Relaxed structures from a DFT study of a Ga vacancy near the interface of HfO2 on GaN(0001)

They can include metastable forms and reference structures, such as a clean host or a free molecule. Learned potentials proposed many of the starting structures, and made any amorphous part.

A periodic cell (Ga74H4Hf36N75O73, charge -2, net moment 1 μB), relaxed in r2SCAN:
262
Lattice="11.4785 0 0 -0.4415 11.47 0 0.3635 -0.1144 23.3649" pbc="T T T"
N 6.72 0.423 0.07
N 8.948 2.602 0.068
N 5.782 3.371 0.066
N 2.567 3.97 0.09
N 10.975 4.724 0.126
N 4.896 6.373 0.085
N 1.831 7.023 0.114
N 10.249 7.872 0.087
N 0.997 10.253 0.088
N 0.573 1.588 0.166
N 7.007 8.633 0.179
N 4.168 9.345 0.178
N 8.016 5.633 0.258
N 9.329 10.926 0.319
N 3.673 0.977 0.354
Ga 4.371 4.562 0.718
Ga 0.555 8.43 0.71
Ga 8.818 9.077 0.734
Ga 8.483 0.845 0.788
Ga 10.733 2.912 0.819
Ga 7.547 3.787 0.786
Ga 1.262 5.259 0.796
Ga 9.84 6.108 0.835
Ga 5.842 10.074 0.837
Ga 2.801 10.592 0.767
Ga 5.394 1.621 0.88
Ga 2.248 2.196 0.897
Ga 6.636 6.86 0.932
Ga 3.552 7.605 0.88
Ga -0.334 11.385 0.984
N 8.468 0.766 2.748
N 4.438 4.572 2.7
N 1.357 5.305 2.733
N 0.512 8.398 2.682
N 8.887 9.135 2.721
N 2.724 10.663 2.732
N 5.378 1.539 2.804
N 2.269 2.251 2.825
N 10.676 3.003 2.781
N 7.572 3.819 2.753
N 9.78 6.102 2.78
N 6.668 6.862 2.826
N 3.572 7.623 2.788
N 5.836 9.976 2.767
N -0.374 11.415 2.876
Ga 6.708 0.261 3.441
Ga 3.605 0.96 3.425
Ga 8.9 2.537 3.418
Ga 5.787 3.338 3.405
Ga 2.691 4.06 3.406
Ga 11.096 4.805 3.429
Ga 8.016 5.598 3.438
Ga 4.868 6.354 3.413
Ga 1.798 7.103 3.443
Ga 10.239 7.898 3.402
Ga 7.127 8.671 3.416
Ga 4.056 9.412 3.449
Ga 0.989 10.131 3.431
Ga 9.31 10.913 3.417
Ga 0.504 1.747 3.469
N 5.069 6.203 5.295
N 1.665 7.052 5.298
N 4.102 9.539 5.304
N 6.727 0.256 5.376
N 3.585 0.997 5.368
N 0.49 1.754 5.407
N 8.894 2.53 5.378
N 5.797 3.301 5.357
N 2.691 4.054 5.361
N 11.071 4.788 5.383
N 8.018 5.598 5.387
N 10.198 7.901 5.364
N 7.138 8.661 5.367
N 0.952 10.156 5.378
N 9.329 10.933 5.37
Ga 8.466 0.742 6.02
Ga 5.363 1.491 5.967
Ga 2.27 2.266 5.989
Ga 10.653 3.035 6.04
Ga 7.565 3.811 5.997
Ga 4.44 4.565 6.012
Ga 1.384 5.365 6.003
Ga 9.797 6.112 6.007
Ga 6.681 6.903 6.029
Ga 0.544 8.351 6.01
Ga 8.889 9.155 6.028
Ga 5.777 9.909 5.999
Ga 2.749 10.613 5.993
Ga 11.106 11.422 6.001
N 5.382 1.489 7.916
N 2.274 2.269 7.941
N 4.484 4.561 7.948
N 11.536 -0.022 7.962
N 8.469 0.724 7.979
N 10.665 3.039 8.02
N 7.581 3.797 7.956
N 1.37 5.322 7.988
N 9.775 6.1 7.982
N 6.679 6.874 7.984
N 0.477 8.378 7.987
N 8.886 9.156 7.993
N 5.808 9.914 7.96
N 2.712 10.675 7.952
N 3.577 7.614 8.189
Ga 3.614 0.987 8.532
Ga 5.798 3.27 8.535
Ga 6.686 0.207 8.583
Ga 0.531 1.744 8.599
Ga 8.887 2.503 8.588
Ga 2.72 4.054 8.553
Ga 11.096 4.846 8.636
Ga 7.999 5.598 8.584
Ga 4.881 6.371 8.588
Ga 1.844 7.123 8.578
Ga 10.199 7.882 8.644
Ga 7.114 8.664 8.642
Ga 4.034 9.37 8.564
Ga 0.948 10.167 8.563
Ga 9.353 10.924 8.643
N 6.702 0.203 10.54
N 3.639 1.009 10.468
N 5.813 3.246 10.469
N 2.762 4.035 10.501
N 7.981 5.583 10.544
N 0.931 10.192 10.513
N 0.562 1.76 10.586
N 8.889 2.48 10.569
N 4.902 6.328 10.606
N 10.173 7.881 10.617
N 7.111 8.677 10.607
N 4.037 9.443 10.58
N 9.375 10.932 10.617
N 11.096 4.849 10.663
N 1.762 7.105 10.655
Ga 2.37 2.266 11.129
Ga 10.67 3.026 11.077
Ga 7.544 3.783 11.053
Ga 4.529 4.524 11.133
Ga 1.459 5.275 11.147
Ga 3.564 7.655 11.114
Ga 0.457 8.444 11.133
Ga 2.708 10.714 11.085
Ga 8.44 0.666 11.17
Ga 5.393 1.486 11.159
Ga 6.666 6.889 11.153
Ga 11.578 -0.029 11.259
Ga 9.701 6.117 11.298
Ga 5.763 9.944 11.274
Ga 8.87 9.156 11.356
O 10.596 2.803 12.938
O 7.512 3.676 12.931
H 8.851 9.255 12.909
O 2.49 11.037 12.875
O 5.367 1.28 12.971
O 2.513 2.381 13.036
O 4.817 4.208 12.969
O 2.067 5.236 12.971
O 6.433 6.909 13.014
O 0.606 8.642 13.021
O 0.322 0.081 13.142
O 8.308 0.607 13.105
O 9.246 6.229 13.08
O 3.392 7.87 13.072
O 5.65 9.944 13.15
Hf 8.812 2.469 13.902
Hf 1.56 7.052 13.857
Hf 0.699 1.929 13.983
Hf 6.447 5.109 14.09
Hf 3.915 0.831 14.166
Hf 5.132 8.042 14.169
Hf 3.353 4.343 14.346
Hf 1.23 10.195 14.341
O 4.708 6.039 14.618
Hf 6.877 11.077 14.626
O 11.447 5.991 14.681
Hf 9.44 6.186 15.011
O 6.818 9 14.985
O 8.971 4.102 15.06
O 1.871 0.811 15.17
O 1.487 3.406 15.211
O 3.086 10.455 15.175
O 10.462 1.836 15.371
O 2.419 5.918 15.423
O 7.751 1.714 15.523
O 3.983 2.532 15.469
O 1.469 8.271 15.473
O 5.57 0.394 15.55
O 7.446 6.317 15.59
O 6.039 4.1 15.784
O -0.148 10.156 15.808
O 8.55 10.724 15.871
O 4.304 8.388 16.114
O 9.698 7.943 16.231
Hf 0.7 4.954 16.321
Hf 10.716 0.18 16.672
Hf 6.01 2.229 16.697
Hf 7.837 8.844 16.657
Hf 9.374 3.139 16.907
O 9.994 5.261 16.863
Hf 4.199 10.398 16.858
Hf 2.514 2.219 17.047
Hf 2.988 7.139 16.985
O 6.243 10.176 17.135
Hf -0.001 8.589 17.186
O 4.663 5.863 17.302
O 2.433 4.357 17.365
Hf 6.688 5.463 17.425
O 0.723 6.596 17.518
O 0.846 1.189 17.56
O 7.546 3.454 17.594
O 11.397 3.588 17.595
O 3.555 0.522 17.71
O 6.897 7.513 17.913
O 2.06 8.915 17.854
O 9.8 1.43 18.044
O 4.431 2.84 18.107
O 10.645 10.207 18.2
O 6.124 0.929 18.347
O 8.206 9.589 18.665
Hf 3.832 4.749 18.797
O 8.428 5.811 18.81
O 4.432 9.839 18.848
Hf 10.404 5.636 18.86
O 3.076 6.735 19.047
O 10.433 7.666 19.111
Hf 11.53 2.263 19.195
Hf 6.387 10.578 19.165
O 2.13 2.712 19.311
O 5.871 4.863 19.256
Hf 4.329 1.168 19.621
O 10.073 3.73 19.627
Hf 7.92 7.597 19.716
Hf 2.857 8.929 19.709
Hf 9.651 10.491 19.952
O 11.399 0.577 20.326
O 8.362 0.181 20.434
O 6.443 8.929 20.438
O 2.35 10.718 20.36
O 5.712 0.073 20.738
O 5.544 2.522 20.692
O 1.369 5.121 20.705
O 1.35 7.895 20.828
O 3.902 4.71 20.951
O 9.044 8.757 20.999
O 10.067 5.911 21.061
O 4.004 7.914 21.104
Hf 6.151 4.43 21.177
O 6.906 6.466 21.167
O 11.175 9.871 21.233
O 2.959 1.495 21.321
O 11.671 2.869 21.284
O 7.93 3.435 21.261
Hf 10.844 7.843 21.308
Hf 2.138 3.351 21.438
Hf 2.635 6.443 21.425
Hf 7.091 1.355 21.504
Hf 1.45 -0.054 21.627
Hf 9.989 3.934 21.675
Hf 5.779 8.033 22.068
H 8.281 5.758 22.632
H 3.997 0.968 22.702
H 9.789 10.813 22.672

A periodic cell (Ga74H4Hf36N75O73, charge -1), relaxed in r2SCAN:
262
Lattice="11.4785 0 0 -0.4415 11.47 0 0.3635 -0.1144 23.3649" pbc="T T T"
N 8.96 2.591 0.048
N 6.717 0.422 0.09
N 5.797 3.353 0.053
N 2.56 3.959 0.07
N 10.987 4.72 0.115
N 4.908 6.371 0.071
N 1.853 7.02 0.118
N 10.264 7.877 0.082
N 1.007 10.253 0.09
N 0.571 1.577 0.166
N 8.037 5.635 0.228
N 7.013 8.635 0.179
N 4.172 9.332 0.205
N 9.333 10.921 0.32
N 3.687 0.976 0.378
Ga 4.362 4.552 0.647
Ga 7.569 3.789 0.743
Ga 0.574 8.427 0.702
Ga 8.826 9.073 0.725
Ga 8.489 0.84 0.778
Ga 10.739 2.909 0.803
Ga 1.27 5.258 0.783
Ga 9.86 6.11 0.812
Ga 5.848 10.07 0.84
Ga 2.808 10.585 0.769
Ga 5.406 1.627 0.899
Ga 2.246 2.19 0.883
Ga 6.654 6.853 0.904
Ga 3.573 7.587 0.902
Ga -0.331 11.374 0.983
N 4.403 4.553 2.606
N 8.47 0.764 2.746
N 7.603 3.836 2.707
N 1.364 5.303 2.724
N 0.541 8.393 2.679
N 8.893 9.127 2.72
N 2.738 10.659 2.74
N 2.26 2.24 2.821
N 10.677 3 2.773
N 9.815 6.111 2.756
N 6.691 6.846 2.803
N 3.618 7.585 2.836
N 5.843 9.978 2.777
N 5.39 1.58 2.858
N -0.376 11.404 2.877
Ga 5.798 3.422 3.309
Ga 6.715 0.266 3.428
Ga 3.602 0.965 3.408
Ga 8.899 2.541 3.392
Ga 2.683 4.049 3.371
Ga 11.106 4.802 3.413
Ga 8.068 5.607 3.413
Ga 4.915 6.266 3.36
Ga 10.262 7.901 3.391
Ga 7.131 8.655 3.393
Ga 0.995 10.127 3.422
Ga 9.307 10.905 3.41
Ga 0.493 1.737 3.459
Ga 1.815 7.091 3.457
Ga 4.066 9.403 3.457
N 5.844 4.057 5.171
N 5.388 5.66 5.173
N 2.617 4.03 5.34
N 1.689 7.048 5.315
N 4.093 9.549 5.312
N 6.731 0.249 5.372
N 3.544 1.008 5.362
N 0.452 1.737 5.402
N 8.85 2.541 5.363
N 11.081 4.773 5.371
N 8.171 5.642 5.36
N 10.223 7.928 5.356
N 7.112 8.595 5.356
N 0.938 10.157 5.373
N 9.296 10.924 5.369
Ga 8.463 0.752 6.028
Ga 2.212 2.253 6.002
Ga 10.632 3.036 6.034
Ga 7.636 3.915 5.983
Ga 1.343 5.371 6.006
Ga 9.876 6.142 6.012
Ga 6.766 6.801 6.006
Ga 0.556 8.348 6.009
Ga 8.88 9.135 6.021
Ga 5.771 9.826 6.01
Ga 2.712 10.561 6.002
Ga 11.079 11.405 6
Ga 5.262 1.164 6.065
Ga 4.21 4.579 6.145
N 5.363 1.476 7.92
N 2.249 2.26 7.947
N 7.567 3.798 7.931
N 11.52 -0.034 7.96
N 8.457 0.72 7.979
N 10.647 3.036 8.013
N 4.438 4.547 8.006
N 1.358 5.313 7.993
N 9.78 6.099 7.986
N 6.668 6.847 7.958
N 0.477 8.373 7.988
N 8.875 9.143 7.986
N 5.801 9.901 7.961
N 2.703 10.669 7.955
N 3.575 7.6 8.148
Ga 5.796 3.271 8.527
Ga 6.697 0.183 8.607
Ga 3.571 0.979 8.563
Ga 0.5 1.731 8.607
Ga 8.874 2.501 8.589
Ga 2.668 4.035 8.61
Ga 8.005 5.595 8.591
Ga 4.875 6.376 8.612
Ga 1.843 7.117 8.586
Ga 7.109 8.641 8.636
Ga 4.022 9.353 8.573
Ga 0.933 10.159 8.573
Ga 9.341 10.91 8.647
Ga 11.086 4.84 8.652
Ga 10.199 7.88 8.652
N 6.692 0.196 10.545
N 3.627 1.002 10.478
N 5.804 3.238 10.454
N 2.743 4.022 10.532
N 7.974 5.576 10.541
N 0.922 10.188 10.517
N 0.547 1.751 10.586
N 8.877 2.475 10.561
N 4.893 6.322 10.609
N 10.167 7.876 10.621
N 7.102 8.665 10.596
N 4.027 9.43 10.577
N 9.363 10.924 10.617
N 11.087 4.842 10.671
N 1.76 7.098 10.651
Ga 10.657 3.019 11.085
Ga 7.535 3.776 11.057
Ga 4.519 4.514 11.142
Ga 3.555 7.647 11.142
Ga 0.452 8.437 11.141
Ga 2.699 10.701 11.097
Ga 8.433 0.662 11.18
Ga 5.383 1.481 11.166
Ga 2.351 2.251 11.153
Ga 1.447 5.274 11.171
Ga 6.661 6.881 11.161
Ga 11.566 -0.036 11.271
Ga 9.694 6.112 11.307
Ga 5.754 9.93 11.278
Ga 8.86 9.148 11.357
O 10.587 2.797 12.94
O 7.506 3.67 12.926
H 8.831 9.247 12.908
O 2.484 11.035 12.879
O 5.358 1.279 12.97
O 2.503 2.374 13.043
O 4.817 4.204 12.968
O 2.067 5.241 12.982
O 6.431 6.908 13.012
O 0.604 8.639 13.024
O 0.314 0.083 13.146
O 8.299 0.61 13.104
O 9.235 6.223 13.083
O 3.39 7.87 13.077
O 5.643 9.937 13.145
Hf 8.805 2.469 13.915
Hf 1.554 7.054 13.874
Hf 0.69 1.932 13.999
Hf 6.456 5.108 14.092
Hf 3.907 0.832 14.173
Hf 5.134 8.043 14.177
Hf 1.224 10.196 14.349
Hf 3.361 4.349 14.359
O 4.71 6.038 14.615
Hf 6.873 11.083 14.634
O 11.444 5.992 14.682
Hf 9.438 6.189 15.017
O 6.815 9.006 14.985
O 8.948 4.108 15.063
O 1.864 0.808 15.173
O 1.489 3.411 15.214
O 3.081 10.456 15.177
O 10.456 1.845 15.379
O 2.421 5.923 15.434
O 5.563 0.4 15.549
O 7.746 1.71 15.527
O 3.978 2.536 15.469
O 1.466 8.275 15.482
O 7.442 6.325 15.585
O 6.033 4.103 15.781
O 11.322 10.157 15.813
O 8.549 10.73 15.868
O 4.303 8.393 16.115
O 9.694 7.945 16.235
Hf 0.701 4.958 16.327
Hf 10.712 0.181 16.679
Hf 6.004 2.233 16.703
Hf 7.836 8.854 16.658
Hf 9.373 3.145 16.916
O 9.996 5.258 16.86
Hf 4.198 10.405 16.858
Hf 2.985 7.152 16.991
Hf 2.512 2.223 17.053
O 6.243 10.189 17.133
Hf -0.008 8.594 17.196
O 4.662 5.872 17.298
O 2.429 4.361 17.376
Hf 6.69 5.473 17.417
O 0.715 6.599 17.528
O 0.844 1.188 17.559
O 7.542 3.46 17.592
O 11.405 3.587 17.595
O 3.557 0.53 17.706
O 6.896 7.521 17.909
O 2.053 8.922 17.859
O 9.799 1.434 18.05
O 4.433 2.851 18.104
O 10.639 10.214 18.206
O 6.118 0.937 18.351
O 8.203 9.6 18.666
Hf 3.836 4.761 18.792
O 8.433 5.821 18.805
O 4.432 9.846 18.847
Hf 10.411 5.645 18.859
O 3.084 6.75 19.052
O 10.426 7.678 19.111
Hf 11.53 2.26 19.191
O 5.878 4.873 19.245
Hf 6.384 10.591 19.167
O 2.15 2.681 19.309
Hf 4.318 1.178 19.622
O 10.075 3.733 19.617
Hf 7.923 7.609 19.707
Hf 2.855 8.948 19.71
Hf 9.643 10.502 19.959
O 11.394 0.585 20.332
O 2.344 10.74 20.346
O 8.353 0.19 20.442
O 6.443 8.938 20.435
O 5.704 0.082 20.746
O 5.545 2.533 20.684
O 1.388 5.125 20.673
O 1.35 7.903 20.83
O 3.915 4.723 20.948
O 9.042 8.766 21.001
O 10.085 5.913 21.055
O 4.002 7.935 21.111
Hf 6.164 4.441 21.152
O 6.911 6.478 21.159
O 11.174 9.881 21.237
O 2.969 1.498 21.346
O 11.684 2.876 21.274
O 7.937 3.442 21.253
Hf 10.845 7.855 21.301
Hf 2.149 3.356 21.416
Hf 2.641 6.453 21.411
Hf 7.079 1.366 21.51
Hf 1.449 -0.042 21.627
Hf 9.996 3.936 21.659
Hf 5.78 8.038 22.058
H 8.307 5.771 22.604
H 4.024 0.966 22.724
H 9.8 10.808 22.673

A periodic cell (Ga74H4Hf36N75O73, charge -1), relaxed in r2SCAN:
262
Lattice="11.4785 0 0 -0.4415 11.47 0 0.3635 -0.1144 23.3649" pbc="T T T"
N 6.749 0.382 0.062
N 8.985 2.565 0.056
N 5.803 3.325 0.089
N 2.608 3.937 0.12
N 11.017 4.693 0.127
N 4.931 6.337 0.113
N 10.287 7.841 0.086
N 1.028 10.214 0.096
N 0.604 1.548 0.163
N 1.875 6.992 0.154
N 7.035 8.586 0.219
N 4.197 9.295 0.211
N 8.041 5.607 0.284
N 9.363 10.886 0.325
N 3.701 0.92 0.356
Ga 0.591 8.394 0.727
Ga 8.853 9.037 0.74
Ga 8.513 0.804 0.775
Ga 10.769 2.876 0.81
Ga 7.579 3.745 0.769
Ga 4.417 4.535 0.76
Ga 1.299 5.227 0.817
Ga 9.88 6.078 0.828
Ga 2.828 10.541 0.787
Ga 5.42 1.566 0.88
Ga 2.286 2.148 0.894
Ga 3.602 7.553 0.94
Ga 5.871 10.039 0.856
Ga 6.643 6.819 0.991
Ga -0.298 11.342 0.991
N 8.51 0.715 2.741
N 7.626 3.761 2.734
N 0.562 8.352 2.706
N 8.938 9.088 2.726
N 5.413 1.475 2.801
N 2.312 2.196 2.823
N 10.724 2.959 2.776
N 4.493 4.553 2.772
N 1.402 5.272 2.752
N 9.838 6.063 2.773
N 5.866 9.93 2.785
N 2.764 10.607 2.757
N 6.684 6.806 2.903
N 3.626 7.569 2.851
N -0.328 11.366 2.884
Ga 6.754 0.211 3.442
Ga 3.644 0.905 3.432
Ga 8.951 2.482 3.404
Ga 5.847 3.271 3.371
Ga 2.722 4.006 3.391
Ga 11.144 4.758 3.427
Ga 8.082 5.534 3.402
Ga 10.29 7.854 3.41
Ga 7.176 8.64 3.404
Ga 9.355 10.869 3.414
Ga 0.546 1.699 3.464
Ga 1.848 7.065 3.485
Ga 4.091 9.362 3.495
Ga 1.031 10.083 3.455
Ga 4.891 6.329 3.609
N 5.894 3.168 5.312
N 2.718 3.982 5.341
N 8.151 5.503 5.34
N 6.783 0.173 5.38
N 3.626 0.929 5.385
N 0.53 1.698 5.405
N 8.957 2.466 5.368
N 11.153 4.733 5.387
N 1.771 7.022 5.356
N 10.267 7.854 5.383
N 7.212 8.635 5.35
N 4.131 9.433 5.362
N 1.002 10.102 5.414
N 9.385 10.89 5.37
N 5.091 6.179 5.567
Ga 4.515 4.366 5.876
Ga 6.881 6.832 5.888
Ga 8.514 0.687 6.013
Ga 5.418 1.397 5.956
Ga 2.303 2.198 5.977
Ga 10.705 2.986 6.031
Ga 7.63 3.744 5.962
Ga 1.448 5.326 6.001
Ga 9.886 6.056 6
Ga 0.612 8.292 6.04
Ga 8.96 9.119 6.019
Ga 5.814 9.842 5.995
Ga 2.807 10.544 6.019
Ga -0.325 11.373 6.007
Ga 4.944 6.317 7.615
N 4.49 4.449 7.835
N 5.41 1.436 7.909
N 2.296 2.204 7.931
N 7.611 3.763 7.921
N 6.786 6.868 7.867
N 8.497 0.685 7.98
N 10.696 3.007 8.019
N 1.415 5.306 8.005
N 9.816 6.067 7.981
N 0.602 8.302 8.048
N 8.96 9.129 7.99
N 5.826 9.861 7.974
N 2.784 10.547 8.008
N 11.138 11.402 7.975
Ga 3.643 0.934 8.524
Ga 5.826 3.237 8.478
Ga 2.742 4.002 8.507
Ga 8.019 5.565 8.537
Ga 6.715 0.178 8.588
Ga 0.552 1.708 8.606
Ga 8.909 2.475 8.575
Ga 11.118 4.813 8.64
Ga 7.173 8.64 8.588
Ga 0.981 10.125 8.598
Ga 10.249 7.839 8.653
Ga 9.388 10.901 8.655
Ga 1.88 7.018 8.784
Ga 4.14 9.337 8.753
N 3.931 7.25 8.925
N 4.593 6.639 10.313
N 5.762 3.324 10.406
N 6.675 0.253 10.546
N 3.615 1.052 10.454
N 2.694 4.072 10.455
N 7.878 5.622 10.493
N 0.904 10.206 10.545
N 0.544 1.775 10.591
N 8.858 2.504 10.555
N 10.121 7.88 10.63
N 7.079 8.748 10.551
N 9.357 10.948 10.63
N 11.04 4.868 10.675
N 4.002 9.52 10.682
N 1.687 7.143 10.762
Ga 4.447 4.636 10.95
Ga 7.498 3.807 11.022
Ga 6.536 6.977 10.955
Ga 5.36 1.558 11.138
Ga 2.348 2.305 11.126
Ga 10.639 3.033 11.077
Ga 2.659 10.797 11.109
Ga 8.421 0.692 11.178
Ga 1.396 5.277 11.189
Ga 0.368 8.483 11.19
Ga 11.552 -0.004 11.286
Ga 9.602 6.128 11.308
Ga 3.419 7.813 11.324
Ga 8.825 9.172 11.349
Ga 5.76 10.009 11.321
O 4.761 4.405 12.8
O 6.229 6.937 12.8
O 5.306 1.385 12.941
O 10.571 2.808 12.935
O 7.474 3.665 12.895
H 8.789 9.244 12.902
O 2.468 11.07 12.895
O 2.491 2.427 13.021
O 2.034 5.267 12.975
O 8.28 0.622 13.113
O 9.092 6.191 13.087
O 0.544 8.666 13.065
O 0.307 0.101 13.161
O 3.319 7.95 13.187
O 5.63 9.997 13.182
Hf 8.787 2.488 13.902
Hf 1.482 7.06 13.899
Hf 0.686 1.958 13.993
Hf 6.468 5.175 13.991
Hf 3.907 0.862 14.166
Hf 5.129 8.078 14.198
Hf 3.382 4.39 14.301
Hf 1.225 10.217 14.372
O 4.726 6.081 14.612
O 11.402 5.983 14.666
Hf 6.894 11.092 14.67
Hf 9.407 6.188 15.027
O 6.841 8.993 14.964
O 8.942 4.115 15.052
O 1.873 0.837 15.167
O 1.489 3.427 15.209
O 3.084 10.474 15.187
O 10.459 1.863 15.379
O 3.975 2.573 15.443
O 2.412 5.917 15.411
O 5.565 0.435 15.523
O 7.77 1.716 15.544
O 7.401 6.357 15.526
O 1.456 8.274 15.504
O 6.043 4.102 15.646
O -0.138 10.172 15.84
O 8.573 10.726 15.87
O 4.298 8.411 16.125
O 9.689 7.942 16.233
Hf 0.686 4.951 16.327
Hf 10.719 0.198 16.686
Hf 5.984 2.267 16.659
Hf 7.845 8.853 16.658
Hf 9.348 3.14 16.91
O 9.962 5.262 16.857
Hf 4.208 10.442 16.861
Hf 2.514 2.245 17.035
Hf 2.972 7.154 16.977
O 6.26 10.209 17.093
Hf -0.006 8.592 17.223
O 4.638 5.833 17.264
O 2.397 4.368 17.389
Hf 6.644 5.483 17.385
O 0.717 6.595 17.503
O 0.846 1.219 17.555
O 7.499 3.492 17.554
O 11.372 3.613 17.617
O 3.546 0.546 17.7
O 6.888 7.513 17.887
O 2.031 8.911 17.884
O 9.796 1.447 18.049
O 4.446 2.878 18.068
O 10.623 10.223 18.213
O 6.093 0.921 18.306
O 8.191 9.586 18.669
Hf 3.804 4.764 18.814
O 8.42 5.822 18.816
O 4.445 9.817 18.824
Hf 10.386 5.624 18.867
O 3.1 6.752 19.025
O 10.46 7.663 19.105
Hf 11.546 2.268 19.206
O 5.861 4.909 19.241
Hf 6.376 10.59 19.16
O 2.189 2.685 19.312
Hf 4.323 1.214 19.603
O 10.067 3.712 19.644
Hf 7.901 7.607 19.713
Hf 2.879 8.912 19.717
Hf 9.644 10.495 19.966
O 11.404 0.578 20.329
O 8.353 0.187 20.425
O 2.355 10.693 20.366
O 6.438 8.939 20.457
O 5.705 0.093 20.718
O 5.561 2.54 20.661
O 1.451 5.096 20.679
O 1.372 7.873 20.855
O 3.944 4.711 20.975
O 9.049 8.74 20.992
O 10.112 5.892 21.061
O 4.029 7.886 21.115
Hf 6.16 4.448 21.153
O 6.924 6.467 21.175
O 11.175 9.866 21.237
O 2.979 1.479 21.331
O 0.229 2.874 21.28
O 7.936 3.433 21.277
Hf 10.859 7.835 21.305
Hf 7.09 1.359 21.506
Hf 2.177 3.338 21.463
Hf 2.66 6.439 21.47
Hf 1.466 -0.071 21.632
Hf 10.007 3.915 21.684
Hf 5.802 8.017 22.093
H 4.027 0.897 22.702
H 8.285 5.753 22.666
H 9.839 10.762 22.68
